Computed values

Within r²SCAN, hexagonal Zr5Al3N (P63/mcm, hexagonal) is found to have a mass per unit volume of 5.53 g/cm³, an energy relative to competing phases of 53 meV per atom, a cohesive energy of the solid of 5.68 eV/atom and an electronic density of states at the Fermi level N(EF) of 0.63 per eV per atom. Within PBEsol, Ba3YIn2O4 (P21/m) is found to have a mass per unit volume of 5.94 g/cm³, an energy relative to competing phases of 57 meV per atom and an electronic density of states at the Fermi level N(EF) of 0.07 per eV per atom. Within r²SCAN, interstitial Cu in Na2BiNbO6 (R3) is found to have a partial atomic volume of a single added Cu atom of 26.9 Å^3 and a ΔM_tot of the cell on adding one Cu atom of 1 μB. Within r2SCAN+rVV10, against HSE06's band edges, interstitial H in As2Se3 (C2/m) is found to have a trap depth of the deepest defect level, relative to the nearest band edge of 0.32 eV, a defect donor level below the conduction band edge of 0.32 eV, an acceptor transition level relative to the valence band maximum of 0.73 eV and an E_f(H_i⁺, EF = E_VBM) of 0.76 eV. Within r²SCAN, cubic Ta3Os (Pm-3n, cubic) is found to have a bulk modulus B of 262 GPa. Within r2SCAN+rVV10, trigonal MgSc2Te4 (P-3m1, trigonal) is found to have a calculated band gap of 1.02 eV. tetragonal Co12Zn3InN3 (P4mm, tetragonal) was studied in r²SCAN (remark: the magnetic order is undecided), where its magnetic moment equals 0.00 μB/atom. Within r2SCANh, cubic La2Ir2O7 (Fd-3m, cubic) is found to have a calculated band gap of 0.31 eV.